Compound	Symmetry	Case	Method	Surface energy [J/m²]
HInO2	Pmn21	(100) surface, 6.6 Å film	DFT (PBEsol)	1.17